Relaxed structures from a DFT study of the reaction MoF6* → MoF5* + F* on Si-terminated Mo3Si(110) precovered with 3.0 N(CH3)2 per nm²

They can include metastable forms and reference structures, such as a clean host or a free molecule. Learned potentials proposed many of the starting structures, and made any amorphous part.

A slab (C8H24Mo48N4Si24), relaxed in rev-vdW-DF2 with the first 32 atoms held:
108
Lattice="11.9807 0 0 -3.9936 11.2955 0 0 0 25" pbc="T T F"
Si 5.99 0 6
Si 9.984 1.412 6
Si 1.997 2.824 6
Si 5.99 4.236 6
Si -1.997 5.648 6
Si 1.997 7.06 6
Si 5.99 8.472 6
Si -1.997 9.884 6
Mo 0.499 0.706 6.865
Mo 3.494 0.706 6.865
Mo -0.499 3.53 6.865
Mo 8.486 3.53 6.865
Mo 4.493 6.354 6.865
Mo 7.488 6.354 6.865
Mo 0.499 9.178 6.865
Mo 3.494 9.178 6.865
Mo 7.987 0.706 7.729
Mo 5.99 2.118 7.729
Mo 3.994 3.53 7.729
Mo 1.997 4.942 7.729
Mo 0 6.354 7.729
Mo -1.997 7.766 7.729
Mo 7.987 9.178 7.729
Mo 5.99 10.589 7.729
Mo 1.498 2.118 8.594
Mo 10.483 2.118 8.594
Mo 6.489 4.942 8.594
Mo 9.485 4.942 8.594
Mo 2.496 7.766 8.594
Mo 5.491 7.766 8.594
Mo -1.498 10.589 8.594
Mo 1.498 10.589 8.594
Si 3.995 1.4 9.434
Si 7.988 2.825 9.438
Si 0.006 4.228 9.43
Si 4 5.658 9.43
Si 7.986 7.05 9.431
Si 0.006 8.484 9.447
Si 3.991 9.877 9.434
Si 7.976 11.289 9.476
Mo 9.447 0.637 10.342
Mo 6.545 0.799 10.308
Mo 5.447 3.434 10.328
Mo 2.569 3.616 10.305
Mo 1.437 6.29 10.337
Mo -1.436 6.446 10.286
Mo -2.539 9.123 10.336
Mo 6.532 9.228 10.343
Mo 2.01 0.718 11.128
Mo 9.987 3.52 11.119
Mo 7.984 4.92 11.139
Mo 5.968 6.329 11.137
Mo 2 9.174 11.128
Mo 0.002 2.109 11.174
Mo 3.988 7.737 11.153
Mo 0.006 10.593 11.167
Mo 0.425 4.831 12.015
Mo 8.405 7.656 11.993
Mo 4.455 10.452 12.01
Mo 4.463 2.045 12.115
Mo 7.607 2.244 12.149
Mo 3.53 5.016 12.119
Mo -0.434 7.883 12.149
Mo 7.522 10.644 12.172
Si -1.949 5.744 12.63
Si 6.083 0.08 12.653
Si 2.068 2.904 12.661
Si 5.945 4.162 12.702
Si 9.983 1.34 12.782
Si 1.964 7.037 12.761
Si -2.003 9.853 12.758
Si 6.026 8.454 12.858
H 1.402 1.137 14.247
N 8.865 1.917 14.159
H 9.562 3.915 14.244
N 0.803 7.532 14.15
N -3.081 10.374 14.168
H 1.359 9.573 14.284
N 5.687 7.954 14.526
H 0.361 5.493 14.585
H 7.253 6.544 14.608
H 8.53 8.341 14.635
H 4.311 11.221 14.623
H 3.951 9.133 14.662
C 1.172 0.31 14.927
C 9.185 3.138 14.918
C 0.996 8.766 14.931
H 5.653 5.892 15.032
C 8.44 0.893 15.126
C 0.419 6.468 15.093
C 6.308 6.79 15.117
H 3.717 7.421 15.094
C 8.574 9.317 15.138
C 4.43 8.275 15.159
H 8.277 3.514 15.419
H 0.031 9.077 15.369
H 0.275 0.575 15.513
H -0.574 6.685 15.524
H 2.022 0.175 15.623
H 7.476 1.18 15.581
H 7.593 9.51 15.601
H 9.956 2.928 15.684
H 1.716 8.604 15.754
H 9.199 0.773 15.921
H 1.163 6.392 15.908
H -2.63 9.267 15.926
H 6.514 6.956 16.192
H 4.57 8.517 16.232
